- TaY₃B₇ (#63): r2SCAN meta-GGA spectral reflectance R(λ) at 450 nm 38 %, spectral reflectance R(λ) at 550 nm 40 %, spectral reflectance R(λ) at 633 nm 41 %, spectral reflectance R(λ) at 650 nm 41 %
- GaAgY₂ (#38): r2SCAN meta-GGA spectral reflectance R(λ) at 450 nm 39 %, spectral reflectance R(λ) at 550 nm 54 %, spectral reflectance R(λ) at 633 nm 58 %, spectral reflectance R(λ) at 650 nm 57 %
- Zn₄Cu₂Hf₃ (#12): r2SCAN meta-GGA spectral reflectance R(λ) at 450 nm 43 %, spectral reflectance R(λ) at 550 nm 51 %, spectral reflectance R(λ) at 633 nm 56 %, spectral reflectance R(λ) at 650 nm 57 %
- IrRu₃ (#194): r2SCAN meta-GGA spectral reflectance R(λ) at 450 nm 73 %, spectral reflectance R(λ) at 550 nm 70 %, spectral reflectance R(λ) at 633 nm 65 %, spectral reflectance R(λ) at 650 nm 65 %
- Ga₂ZnCa₃ (#123): r2SCAN meta-GGA spectral reflectance R(λ) at 450 nm 57 %, spectral reflectance R(λ) at 550 nm 55 %, spectral reflectance R(λ) at 633 nm 65 %, spectral reflectance R(λ) at 650 nm 67 %
- CuMg (#221): r2SCAN meta-GGA spectral reflectance R(λ) at 450 nm 81 %, spectral reflectance R(λ) at 550 nm 83 %, spectral reflectance R(λ) at 633 nm 74 %, spectral reflectance R(λ) at 650 nm 71 %
- CuNi (#164): r2SCAN meta-GGA spectral reflectance R(λ) at 450 nm 64 %, spectral reflectance R(λ) at 550 nm 67 %, spectral reflectance R(λ) at 633 nm 68 %, spectral reflectance R(λ) at 650 nm 68 %
- SnInTi₄N₂ (#187): r2SCAN meta-GGA spectral reflectance R(λ) at 450 nm 49 %, spectral reflectance R(λ) at 550 nm 54 %, spectral reflectance R(λ) at 633 nm 55 %, spectral reflectance R(λ) at 650 nm 55 %
- AlAuHf₂ (#38): r2SCAN meta-GGA spectral reflectance R(λ) at 450 nm 42 %, spectral reflectance R(λ) at 550 nm 43 %, spectral reflectance R(λ) at 633 nm 49 %, spectral reflectance R(λ) at 650 nm 50 %
- Rh₄RuHf₅ (#123): r2SCAN meta-GGA spectral reflectance R(λ) at 450 nm 33 %, spectral reflectance R(λ) at 550 nm 34 %, spectral reflectance R(λ) at 633 nm 48 %, spectral reflectance R(λ) at 650 nm 51 %
- FeRu₂Si (#123): r2SCAN meta-GGA spectral reflectance R(λ) at 450 nm 51 %, spectral reflectance R(λ) at 550 nm 57 %, spectral reflectance R(λ) at 633 nm 54 %, spectral reflectance R(λ) at 650 nm 53 %
- InRh₆Zr₅ (#71): r2SCAN meta-GGA spectral reflectance R(λ) at 450 nm 43 %, spectral reflectance R(λ) at 550 nm 42 %, spectral reflectance R(λ) at 633 nm 47 %, spectral reflectance R(λ) at 650 nm 48 %
- Sn₂Ag₃La (#12): r2SCAN meta-GGA spectral reflectance R(λ) at 450 nm 54 %, spectral reflectance R(λ) at 550 nm 55 %, spectral reflectance R(λ) at 633 nm 56 %, spectral reflectance R(λ) at 650 nm 56 %
- Sc₁₀Ge₃Si₃ (#189): r2SCAN meta-GGA spectral reflectance R(λ) at 450 nm 46 %, spectral reflectance R(λ) at 550 nm 52 %, spectral reflectance R(λ) at 633 nm 51 %, spectral reflectance R(λ) at 650 nm 51 %
- Al₂CuY (#166): r2SCAN meta-GGA spectral reflectance R(λ) at 450 nm 55 %, spectral reflectance R(λ) at 550 nm 54 %, spectral reflectance R(λ) at 633 nm 54 %, spectral reflectance R(λ) at 650 nm 54 %
- RuNiCaAs₂ (#119): r2SCAN meta-GGA spectral reflectance R(λ) at 450 nm 41 %, spectral reflectance R(λ) at 550 nm 48 %, spectral reflectance R(λ) at 633 nm 51 %, spectral reflectance R(λ) at 650 nm 51 %